DFT results

r2SCAN ΔSCF predicts that Y on Sn's site next to a vacancy of Sn in alpha-SnO in P4/nmm (charge -1, atom: Sn with 3 O at 2.11 to 2.18 Å, 2.2 Å from the defect) (remark: such values missed their lab check, which had only other elements) has a Sn 3d XPS chemical shift relative to the defect-free host of -0.31 eV, an initial-state Sn 3d binding-energy shift with respect to the pristine crystal of -0.16 eV and a final-state relaxation contribution to the Sn 3d BE shift from the perfect-lattice value of -0.15 eV.
r2SCAN ΔSCF gives the Sn–Be complex (Sn_C–Be_C) in cubic diamond (carbon) (charge 0, atom: Sn with 6 C at 1.96 to 2.30 Å and 1 Be at 2.06 Å, part of the defect) (remark: such values missed their lab check, which had only other elements; one k-point can split like atoms by about 0.3 eV) a Sn 3d binding energy minus that of tin substituting for carbon in charge state 0 of 0.27 eV, an initial-state component of the Sn 3d XPS chemical shift, referenced to tin substituting for carbon in the 0 charge state of 0.17 eV and a final-state screening term in ΔEB(Sn 3d) relative to Sn_C(q = 0) of 0.10 eV.